{"compound": "added Ru atom in a-Nb2O5", "system": "defect charge +3, energetically preferred site of each cell, arithmetic mean over cells", "method": "r2SCAN", "remark": "a learned potential made the glass", "Bader effective charge of Ru, positive for electron loss [e]": 1.60, "total magnetic moment [Bohr magnetons]": 1}
{"compound": "the reaction CCHCC* → CHC* + C2* on Ru(10-15)", "method": "harmonic transition-state theory on RPBE//rev-vdW-DF2", "log10 of the forward rate constant in s⁻¹ at 200 °C": 6.3, "log10 of the forward rate constant in s⁻¹ at 300 °C": 7.4, "log10 of the forward rate constant in s⁻¹ at 400 °C": 8.3, "lg(k_rev/s⁻¹) at 300 °C, site-normalised, unit coverages": -1.5}
{"compound": "gas-phase dissociative ionization e⁻ + GaMe(iPr) → GaMe + iPr⁺ + 2 e⁻", "method": "CCSD(T)//ωB97X-D3(BJ)", "remark": "not checked against measurements", "thermodynamic threshold (T = 0 K) [eV]": 8.45}
{"compound": "gas-phase reaction BMe2(NMe2) → BHMe2 + MeN=CH2", "method": "ωB97M-V//PBE0-D3(BJ)", "remark": "not checked against measurements", "enthalpy of activation at 298 K (one step) [kJ/mol]": 246.6, "Gibbs activation energy of the one-step reaction at 298 K and 1 bar [kJ/mol]": 249, "Gibbs activation energy of the one-step reaction at 500 K and 1 bar [kJ/mol]": 249, "Gibbs activation energy of the one-step reaction at 700 K and 1 bar [kJ/mol]": 249}